Computed values

Within LDA, Sc4AlInN6 (Cmmm) (remark: doubtful) is found to have a CBM effective mass of 0.24 mₑ.